La4Hf2ZrO12 [R-3] | DFT (PBE) (remark: doubtful: it includes the strain energy of another functional's geometry) | ΔH_mix relative to La4Zr3O12 (R-3) and La4Hf3O12 (R-3): 1.814 meV per atom